Calculated properties

We ran r2SCAN+rVV10 on monolayer WSe2 on TaS2 and found that its unrelaxed work of separation W_sep is 0.374 J/m², its monolayer–substrate separation is 3.176 Å, its WF of the contact is 6.132 eV and its E_vac(with sheet) − E_vac(without sheet) is -0.729 eV.

When Y₃Si₅ on a Si(111) substrate, with segregated S is calculated with DFT-r2SCAN, the areal energy density of the interface is -0.07 J/m².

When Pnma BiF3(101) on R-3m Ge4As2Te7(0001) is calculated with r2SCAN+rVV10, the work of interfacial separation is 0.28 J/m², the shortest interatomic distance across the interface is 3.02 Å and the interface dipole potential is 0.26 eV.

We ran r2SCAN+rVV10 on SrAg₅(10-10) [P6/mmm] on SrGa₄O₇(100) [C2/c] and found that its shortest interatomic distance across the interface is 2.35 Å and its interface dipole potential is -2.11 eV.

When In0.9375Al0.0625As0.125P0.875/In0.4375Ga0.5625As0.75P0.25 on InP(110) is calculated with HSE06 with spin–orbit coupling, the Ec(second layer) - Ec(first layer) is -0.256 eV, the Ev(first layer) - Ev(second layer) is -0.364 eV, the theoretical band gap Eg of the first layer is 1.359 eV and the theoretical band gap Eg of the second layer is 0.739 eV.

We ran r2SCAN+rVV10 on P63mc CdS(10-10) on R-3m CaGa2As2(11-20) and found that its work of interfacial separation is 0.68 J/m², its shortest interatomic distance across the interface is 2.37 Å and its interface dipole potential is 0.77 eV.

When In(101) on Li2SiO3(100) (lithium metasilicate structure) is calculated with r2SCAN+rVV10, the equilibrium interfacial distance d0 is 2.63 Å.

When AuSn(0001) [P6₃/mmc] on RuP₂(010) [Pnnm] is calculated with r2SCAN+rVV10 (remark: this method failed a lab check: work of separation), the work of interfacial separation is 1.16 J/m².